First-principles data

According to r²SCAN, Y₃Ni₂Si₂ (space group Immm, No. 71) has a mass per unit volume of 5.19 g/cc, an E_hull (compound itself excluded from the hull) of 25 meV atom⁻¹ and a density of states at the Fermi energy of 0.59 per eV per atom.

According to r²SCAN, Ti₄BeBi₂ (space group I4/mcm, No. 140) has a mass per unit volume of 7.59 g/cc, an E_hull (compound itself excluded from the hull) of -28 meV atom⁻¹, a cohesive energy of 4.15 eV/atom and a density of states at the Fermi energy of 0.60 per eV per atom.